Simulation summary

BeAgAuGeO4 (#82) | LDA (remark: doubtful: it includes the strain energy of another functional's geometry) | ΔE_f -1.3 eV per atom
K4H2ClBr (#10), 8 GPa | r²SCAN+D3(BJ) (remark: without LO-TO splitting) | highest-frequency Γ mode without LO–TO splitting 938 cm-1
Zr2RhHg (P4/mmm) | r2SCAN (remark: doubtful: it relaxed to a cell whose proportions differ from the given one's by over 8%) | average DOS within approximately ±0.2 eV of the Fermi level 0.817 states/eV per atom | mean carrier speed at the Fermi energy 3.550 10⁵ m/s
Li2RaPbSe4 (#121) | r²SCAN+SOC (remark: doubtful) | hole effective mass (harmonic mean over directions) 0.847 m_0